DFT results

Formula	Case	Functional	Remark	Equilibrium charge state with EF = E_VBM of GaN [e]	Thermodynamically stable charge state at EF = E_CBM in GaN [e]
S on N's site with added H near the interface of Si3N4 on the polar faces of GaN	distance from interface 1 3.9 Å, within GaN, (0001) Ga-face in contact with Si3N4	HISS	one site in one model; shallow levels aren't counted	2	0.00
Fe on Ga's site with added H near the interface of SiO2 on the polar faces of GaN	3.2 Å into the GaN from interface 1, the Ga face, (0001), of GaN against SiO2	HISS	one site in one model; shallow levels aren't counted; its depth differs with its charge	1	-1
O on N's site with added H near the interface of Al2O3 on GaN(0001)	4.1 Å into the GaN from interface 1, the Ga face, (0001), of GaN against Al2O3	HSE06	one site in one model; shallow levels aren't counted; the passivant doesn't stay bonded at the defect; its depth differs with its charge	2	0.00